DFT results

compound	space group	case	method	remark	result	measured
trigonal TaNb2SiC4	P3m1	B at the C position (BC) (next to 3 Nb and 1 Si), 1/16 substitution	HSE06 hybrid DFT	-	substitutional energy 0.6 eV	-
beta-gallium selenide	-	Cr at the Ga position (CrGa), 1/16 substitution	r²SCAN+D3(BJ)	doubtful: the moment doesn't fit the electron count, so bands are partly filled on this k-mesh	total spin magnetic moment of the cell 3.204 μB; largest atomic spin magnetic moment 3.400 μB	-
orthorhombic Ti5Nb4	Fmmm	-	PET-MAD-S 1.6 (machine-learned potential)	doubtful: it relaxed to a cell whose proportions differ from the given one's by over 8%	volume per atom 18 Å³/atom	-
ε-titanium monoxide	-	Ag at the Ti position (AgTi) (3-fold site), 1/18 substitution	HSE06 hybrid DFT	-	density of electronic states g(E) within roughly 0.4 eV on either side of the Fermi level 0.180 states/eV per atom	-
A15 Mo3Ge	Pm-3n	-	r2SCAN meta-GGA	-	density of electronic states g(E) within roughly 0.4 eV on either side of the Fermi level 0.473 states/eV per atom	-
Nb2W5Mo5	C2/m	Re substituting for W (next to 3 Mo, 2 Nb and 3 W), 20% Re	rMS-RPBEl	-	density of electronic states g(E) within roughly 0.4 eV on either side of the Fermi level 0.498 states/eV per atom	-
monoclinic CsCaMnCl6	C2	-	PET-OMat-S (machine-learned potential)	-	E_form -1.9 eV/atom	-
tetragonal ordered Hf0.5Ti1.5Cu	P4mm	-	DFT (PBEsol)	-	bulk modulus K 135 GPa	-
monoclinic Ta2Mo2C3	C2/m	-	PET-OMat-S (machine-learned potential)	-	E_form -0.4 eV/atom	-
tetragonal Ba4Mg5Y (110) surface	P4/mmm	8.7 Å thick film	optB88-vdW	-	density of electronic states g(E) within roughly 0.2 eV on either side of the Fermi level 1.065 states/eV per atom	-
Na3CrO4	I-42m	(100) surface, 10.0 Å film	r2SCAN meta-GGA	-	WF 3.3 eV	-
MgAgSe2O6	C2/m	I substituting for Se, 1 in 6	HSE03	doubtful: the cell isn't fully relaxed	density of electronic states g(E) within roughly 0.4 eV on either side of the Fermi level 0.071 states/eV per atom	-
orthorhombic Ba2CuO3	Immm	S at the O position (SO) (next to 2 Cu), 1/15 substitution	SevenNet-l3i5 (machine-learned potential)	-	substitutional energy 2.3 eV	-
2H-ScCuO2	P63/mmc	Ir at the Cu position (IrCu), 1/8 substitution	vdW-DF-cx	-	total spin magnetic moment of the cell 1.999 μB; largest atomic spin magnetic moment 1.407 μB	-
orthorhombic Ba2Cu3O5 (100) surface	Cmmm	4.0 Å thick film	DFT (PBEsol)	-	theoretical bandgap energy 0.0 eV	-
triclinic MnBiNbO5	P1	Pb at the Bi position (PbBi), 1/4 substitution	HSE06 hybrid DFT	-	lattice parameter a 5.407 Å; cell parameter along the b axis 7.201 Å; cell length c 7.331 Å; mean dopant–neighbour distance over the 5 closest atoms 2.450 Å; relative variation of the volume per atom 0.061 %	-
tetragonal LaCu2GaGe	I4mm	Zn at the Ga position (ZnGa), 1/5 substitution	HSE06 hybrid DFT	-	density of electronic states g(E) within roughly 0.4 eV on either side of the Fermi level 0.316 states/eV per atom	-
orthorhombic CdHgZn2Te4	Amm2	neutral Cd-on-Hg antisite (CdHg), cell size N_atoms = 32	r2SCAN meta-GGA	-	mean outward displacement of first-shell atoms from the defect site -0.008 Å; largest atomic shift in the host crystal 0.008 Å	-
trigonal Sn3Ge8Si	P3m1	-	r2SCAN meta-GGA	-	lattice parameter a 4.147 Å; cell length c 20.56 Å	-
monoclinic In2Ga3N3As2 (010) surface	Cm	5.4 Å thick film	HSE06 hybrid DFT	doubtful: it includes the strain energy of another functional's geometry	γ_surf 0.7 J/m2	-
wurtzite aluminum phosphide	-	-	HSE06@PBE	-	theoretical direct band gap 3.228 eV	AlP (F-43m): smallest direct gap = 3.6 eV (298 K)
Pt3TeSe5	-	Bi at the Te position (BiTe) in a sheet, 1/4 substitution	DFT (PBEsol)	doubtful	WF 5.5 eV	-
monoclinic Tl3SeF (010) surface	P21/m	6.3 Å thick film	DFT (PBEsol)	-	γ_surf 0.2 J/m2	-
ZnReF6	R-3	(11-20) surface, 7.8 Å film	r2SCAN meta-GGA	-	γ_surf 0.8 J/m2	-